CCSD(T)//ωB97X-D3(BJ) run on gas-phase dissociation TaMe2 → TaMe + CH3 (remark: not checked against measurements; spin-contaminated) finished: bond dissociation energy at 0 K = 2.96 eV
CCSD(T)//ωB97X-D3(BJ) run on gas-phase dissociation Ru(OMe)2 → Ru(OMe) + OCH3 (remark: not checked against measurements) finished: bond dissociation energy at 0 K = 3.62 eV
PBE0-D3(BJ)//ωB97X-D3(BJ) run on dissociation of gaseous NI into N and I atoms (remark: not checked against measurements) finished: bond dissociation energy at 0 K = 1.83 eV
CCSD(T)//ωB97X-D3(BJ) run on gas-phase dissociation Se(NEtMe)(OH) → Se(NEtMe) + OH (remark: not checked against measurements) finished: bond dissociation energy at 0 K = 2.64 eV
PBE0-D3(BJ)//ωB97X-D3(BJ) run on the gas-phase dissociation C2F3I → C2F3 + I, parent molecule: trifluoroiodoethylene (remark: not checked against measurements) finished: bond dissociation energy at 0 K = 2.87 eV
B2GP-PLYP-D3(BJ)//ωB97X-D3(BJ) run on gas-phase bond fission of ReO2Cl3 yielding ReO2Cl2 + Cl (remark: not checked against measurements) finished: bond dissociation energy at 0 K = 2.16 eV
r²SCAN-D4//ωB97X-D3(BJ) run on the gas-phase dissociation LaH2(OH) → LaH2 + OH (remark: not checked against measurements) finished: bond dissociation energy at 0 K = 5.26 eV
PBE0-D3(BJ)//ωB97X-D3(BJ) run on the gas-phase dissociation Co(NH2) → Co + NH2 (remark: not checked against measurements) finished: bond dissociation energy at 0 K = 2.71 eV
r²SCAN-D4//ωB97X-D3(BJ) run on gas-phase bond fission of SOCl yielding SCl + O (remark: not checked against measurements) finished: bond dissociation energy at 0 K = 5.03 eV
CCSD(T)//ωB97X-D3(BJ) run on the gas-phase dissociation CoMe(CO) → Co(CO) + CH3 (remark: not checked against measurements) finished: bond dissociation energy at 0 K = 2.81 eV
ωB97M-V//ωB97X-D3(BJ) run on the gas-phase dissociation CuCp(SMe2) → Cu(SMe2) + Cp (remark: not checked against measurements) finished: bond dissociation energy at 0 K = 3.43 eV
r²SCAN-D4//ωB97X-D3(BJ) run on dissociation of gaseous CHF=CH into C2HF and H, parent molecule: 2-fluorovinyl radical (remark: not checked against measurements) finished: bond dissociation energy at 0 K = 2.32 eV
r²SCAN-D4//ωB97X-D3(BJ) run on gas-phase dissociation BCl(OiPr) → B(OiPr) + Cl (remark: not checked against measurements) finished: bond dissociation energy at 0 K = 3.54 eV
CCSD(T)//ωB97X-D3(BJ) run on gas-phase bond fission of ScCl3(C2H4) yielding ScCl2(C2H4) + Cl (remark: not checked against measurements) finished: bond dissociation energy at 0 K = 4.69 eV
ωB97M-V//ωB97X-D3(BJ) run on gas-phase dissociation Au(PMe3) → Au + PMe3 (remark: not checked against measurements) finished: bond dissociation energy at 0 K = 1.23 eV
r²SCAN-D4//ωB97X-D3(BJ) run on the gas-phase dissociation Ga(CH2SiMe3)Cl2 → GaCl2 + CH2SiMe3 (remark: not checked against measurements) finished: bond dissociation energy at 0 K = 3.06 eV
PBE0-D3(BJ)//ωB97X-D3(BJ) run on gas-phase dissociation Ti(OMe)3(SMe) → Ti(OMe)3 + SMe (remark: not checked against measurements) finished: bond dissociation energy at 0 K = 2.82 eV
PBE0-D3(BJ)//ωB97X-D3(BJ) run on gas-phase dissociation InMe2F → InMeF + CH3 (remark: not checked against measurements) finished: bond dissociation energy at 0 K = 2.56 eV
CCSD(T)//ωB97X-D3(BJ) run on gas-phase bond fission of PHCl yielding PCl + H (remark: not checked against measurements) finished: bond dissociation energy at 0 K = 3.02 eV
ωB97M-V//ωB97X-D3(BJ) run on gas-phase dissociation Al(SiMe3)Cl2 → AlCl2 + SiMe3 (remark: not checked against measurements) finished: bond dissociation energy at 0 K = 3.18 eV
B2GP-PLYP-D3(BJ)//ωB97X-D3(BJ) run on dissociation of gaseous IrO(OH)2 into IrO(OH) and OH (remark: not checked against measurements) finished: bond dissociation energy at 0 K = 2.83 eV
PBE0-D3(BJ)//ωB97X-D3(BJ) run on gas-phase bond fission of OCH2CF3 yielding CF3CH2 + O, parent molecule: 2,2,2-trifluoroethoxyl radical (remark: not checked against measurements) finished: bond dissociation energy at 0 K = 3.91 eV
CCSD(T)//ωB97X-D3(BJ) run on the gas-phase dissociation Si(NH2)3 → Si(NH2)2 + NH2 (remark: not checked against measurements) finished: bond dissociation energy at 0 K = 2.36 eV
PBE0-D3(BJ)//ωB97X-D3(BJ) run on gas-phase dissociation Si(CH2tBu)Cl3 → SiCl3 + CH2tBu (remark: not checked against measurements) finished: bond dissociation energy at 0 K = 3.70 eV